Task: estimate the r²SCAN result for the (010) surface plane of double perovskite Sr2CaTeO6 (O-terminated, with O and SrO beneath).
Answer: position of filled surface states above the valence band edge 1.38 eV, energy separation of unfilled surface states below the conduction-band bottom 1.29 eV and direction-averaged surface stress (tensile positive) 0.3 N/m

Q: What does r2SCAN+rVV10 with HSE06 band edges give for thulium at the germanium position in RbCs$_{2}$Ge$_{2}$Br$_{7}$ [No. 12]?
A: The unpaired electron count excluding 4f shells at charge +1 is 0.00 and the unpaired electron count excluding 4f shells at charge 0 is 1.

Q: What does r²SCAN give for the (100) surface plane of monoclinic Al1 Na3 S3 [P2_1/c, no. 14] (S-terminated, with Na beneath, from the bulk band edges)?
A: The VBM depth below vacuum is 5.4 eV.

Task: estimate the r2SCAN+rVV10 with HSE06 band edges result for a europium dopant on a magnesium site (EuMg) in chalcopyrite MgGeSb2 (at the allowed chemical potentials that minimize its formation energy).
Answer: energy of formation for net charge -3 with the electron chemical potential at the VBM 5.57 eV

Q: What does r2SCAN+rVV10 give for NaAs4O6Br [Pnma]?
A: The monolayer thickness excluding van der Waals radii is 7.86 Å, the layer strain upon isolation from the bulk is -0.6 %, the interlayer spacing in the crystal is 9.34 Å and the d_min (interlayer, atom to atom) is 3.22 Å.

Task: estimate the r²SCAN result for hexagonal Fe1 La3 Mn1 S7 [P6_3, no. 173].
Answer: net spin moment 0.0 Bohr magnetons per atom

Task: estimate the r2SCAN with HSE06 band edges result for interstitial palladium (Pd_{i}) in 4H-SiC [P6_3mc, no. 186] (at the allowed chemical potentials that minimize its formation energy) (remark: further charges may be stable).
Answer: ΔHf (EF = E_VBM + Eg/2) 8.65 eV

Q: What does HSE06 give for the (110) surface plane of cubic F6 Fe1 K1 Rb2 [Fm-3m, no. 225] (terminated by 2 F, with Rb2KFeF2 beneath, from the bulk band edges)?
A: The VBM depth below vacuum is 8.2 eV.

Task: estimate the r2SCAN with HSE06 band edges result for an indium-on-nitrogen antisite defect (InN) in rhombohedral C3 In2 N6 [R-3c, no. 167].
Answer: FWHM at 300 K of the luminescence from electron capture by a centre of charge +4 0.45 eV

Q: What does r²SCAN give for the (110) surface plane of rock salt HgSe [Fm-3m, no. 225] (HgSe-terminated, with HgSe beneath)?
A: The vacuum work function is 5.3 eV.

Task: estimate the r2SCAN with HSE06 band edges result for a scandium vacancy (VSc) in monoclinic O4 Sc1 Y1 [Cm, no. 8] (remark: further charges may be stable).
Answer: E(2-/3-) - E_VBM 2.21 eV and E_CBM - E(2-/3-) 3.24 eV

Task: estimate the r2SCAN with HSE06 band edges result for interstitial hydrogen (H_{i}) in orthorhombic Mg2 S1 Se2 Zn1 [Cmc2_1, no. 36] (at the allowed chemical potentials that minimize its formation energy).
Answer: energy of formation for net charge +1 with the electron chemical potential at the VBM 0.18 eV, energy of formation for net charge 0 with the electron chemical potential at the VBM 2.88 eV and energy of formation for net charge -1 with the electron chemical potential at the VBM 4.31 eV

Q: What does r²SCAN give for the (001) surface of Sr5Zr3F22 [P21212] (ending in Sr over Sr and 2 F)?
A: The Sr surface-atom displacement along the outward normal, referenced to the slab center is -0.70 Å.

Task: estimate the r²SCAN result for a neutral antimony vacancy (VSb) in tetragonal double perovskite Sr2GaSbO6 (antimony-rich environment).
Answer: defect formation enthalpy ΔHf 10.7 eV

Task: estimate the r²SCAN result for the (111) surface of Ba12V4O19 [C2/m] (ending in O over 2 O).
Answer: vacuum work function 1.7 eV

Q: What does r2SCAN+rVV10 with HSE06 band edges give for a magnesium dopant on an indium site (MgIn) in tetragonal Ag1 Cd2 In1 Se4 [I-42m, no. 121] (at the allowed chemical potentials that minimize its formation energy)?
A: The ΔHf (EF = E_VBM + Eg/2) is 0.59 eV.